First-principles data

PBE+U gives YPb2Mn3O8 (space group P4/mmm) a net spin moment of 0.9 μB/atom. PBE+U gives Zn3BiFeO6 (space group Cm) a net spin moment of 0.0 μB/atom. HSE06 predicts that V2STe2 (space group P-6m2) (spins alternating (0001) planes) has a net spin moment of 0.2 μB/atom. r2SCAN gives NaLuVO4 (space group Pbcm) a net spin moment of 0.0 μB/atom. r2SCAN+D3(BJ)-ATM gives VW2NbS8 (space group Pmm2) (-0.8% biaxial strain in the (010) plane) a net spin moment of 0.1 μB/atom. PBEsol predicts that K2AgFeF6 (space group Fm-3m) has a net spin moment of 0.5 μB/atom. r2SCAN gives MgMnO3 ilmenite a net spin moment of 0.6 μB/atom. PBE+U predicts that EuPt6B4 (space group P-3m1) has a net spin moment of 0.6 μB/atom. PBEsol gives LuTbFe4 (space group F-43m) a net spin moment of 0.1 μB/atom. PBE gives Mn2HgTe3 (space group I-4m2) (spins alternating (110) planes) a net spin moment of 0.0 μB/atom. PBEsol predicts that CuGaO2 (copper gallium oxide) (space group P3m1) has a net spin moment of 0.0 μB/atom. PBE gives YVZr2 (space group P3m1) (on the lattice of YHfZr2) a net spin moment of 0.4 μB/atom. revTPSS gives Pd3Co3Si2Ge (space group Pm) (+6.75% shear strain between [001] and [010]) a net spin moment of 0.3 μB/atom. LDA predicts that MnO (manganese(II) oxide) (space group P4_2/mmc) (remark: not the ground state) has a net spin moment of 1.4 μB/atom. PBE gives VSiCSn (space group P3m1) a net spin moment of 0.8 μB/atom. LDA predicts that an ultrathin sheet of CoBr2 (cobalt(II) bromide) (on the lattice of CoCl2) has a net spin moment of 0.9 μB/atom. PBEsol gives an ultrathin sheet of CoSb2S4 a net spin moment of 0.1 μB/atom. PBEsol predicts that AgInV2O6 (space group P4/mmm) (at 16 GPa) has a net spin moment of 0.0 μB/atom. r2SCAN gives CaTi2S4 (space group Imma) a net spin moment of 0.3 μB/atom. r2SCAN predicts that MnRuO3 (space group R3c) (remark: doubtful) has a net spin moment of 0.6 μB/atom. rSCAN predicts that Mn3AlC (space group Pm-3m) has a net spin moment of 1.5 μB/atom. When it is measured, the saturation moment per atom is 0.75 μB (cubic perovskite). PBEsol gives CoAg2Cu (space group P2/m) (+1.6% biaxial strain in the (010) plane, other dimensions held) a net spin moment of 0.4 μB/atom. PBE gives CdMn3Te4 (space group P-3m1) (+3% uniaxial strain along [11-20]) (remark: not the ground state) a net spin moment of 1.6 μB/atom. PBEsol predicts that GdScTe2 (space group R-3m) (+0.8% uniaxial strain along [1-100]) has a net spin moment of 1.7 μB/atom. r2SCAN predicts that RbMnH3 (space group Pm-3m) has a net spin moment of 0.0 μB/atom. r2SCAN predicts that Tl2FeF4 (space group P4122) has a net spin moment of 0.0 μB/atom. PBE gives CrVO4 (chromium vanadate) (space group Imma) a net spin moment of 0.5 μB/atom. LAK gives Co3Pt2Mn (space group P4/mmm) a net spin moment of 1.6 μB/atom. PBE predicts that NiPd (space group R-3m) has a net spin moment of 0.5 μB/atom. PBE+U gives CdCoVO4 (space group Pmmn) a net spin moment of 0.6 μB/atom. r2SCAN predicts that CaVGeO5 (space group C2/c) has a net spin moment of 0.1 μB/atom. PBE predicts that WTi2VO8 (space group Pmmm) (-1.5% uniaxial strain along [100], other dimensions held) has a net spin moment of 0.2 μB/atom.